CsCrTe2 (space group #160), under biaxial strain of +1% in the (0001) plane / DFT-r2SCAN / me*: 0.35 m_0
Cs3TaSe4 (space group I-42m) / DFT (LDA) (remark: doubtful) / me*: 0.83 m_0